First-principles data

We ran RPBE on r2SCAN+rVV10 geometries on a ferroelectric Pca2_1 Hf<sub>0.5</sub>Zr<sub>0.5</sub>O<sub>2</sub>(001) film sandwiched between Mo(110) electrodes under short-circuit conditions (8 cation planes thick, ordered alloy, bcc Mo strained to fit the film, abrupt single-domain model, polarization counted from cubic fluorite, with 1/2 O removed and 1/2 N added for each outermost cation at its top interface, polarized toward the top interface) (remark: not checked against measurements; includes any change in the interface's reconstruction) and found that its energy change from the stoichiometric interface (relative to O2 and N2 at 0 K, uncorrected) is 2.03 eV per O replaced.
When the gas-phase dissociative electron attachment e⁻ + TaO(OMe)2 → TaO(OMe)⁻ + OCH3 is calculated with CCSD(T)//ωB97X-D3(BJ) (remark: not checked against measurements), the thermochemical threshold E<sub>th</sub>(0 K) is 3.92 eV.